Computed values

IrF3(11-20) slab in R-3c, no. 167, 7.4 Å thick
functional: PBEsol
E_vac − E_VBM: 6.8 eV

TiGeN2O(010) slab in Cc, no. 9, 9.0 Å thick
functional: AM05
E_vac − E_VBM: 5.0 eV

LiCdBO3 in P-1, (001) surface, 5.5 Å film
functional: rVV10
E_vac − E_VBM: 6.0 eV

GaAl4AsSb4 in Imm2, (100) surface, 8.6 Å film
functional: HSE06
E_vac − E_VBM: 5.3 eV

ScSbSe2Te, V_Se^{0} (next to 2 Sb and 1 Sc) in a sheet, 30 atoms per supercell
functional: r2SCAN
remark: doubtful
E_vac − E_VBM: 4.5 eV

In3Al2N4As(11-20) slab in R3m, no. 160, 5.3 Å thick
functional: PBEsol
E_vac − E_VBM: 5.0 eV

InSiO3(11-20) slab in P-31m, no. 162, 9.5 Å thick
functional: r2SCAN
E_vac − E_VBM: 7.4 eV

Ba2H3I in P-3m1, (11-20) surface, 8.9 Å film
functional: HSE06
E_vac − E_VBM: 4.4 eV